Computed values

At the r2SCAN meta-GGA level, CoSi₂ (Fm3̄m) (fluorite structure, (001)[110] shear, other stress components relaxed) (remark: the structure may change to another form before the highest stress; past the first instability in r2SCAN) shows a shortest interatomic distance d(Co–Si) at the highest stress for pairs that were neighbours before straining of 2.18 Å, a largest separation of initially neighbouring cobalt and silicon atoms at the highest stress reached of 2.66 Å, a minimum Si–Si distance at maximum stress among atoms that are neighbors in the unstrained crystal of 2.41 Å and a longest Si–Si bond length at peak stress (bonds as defined in the unstrained crystal) of 3.05 Å.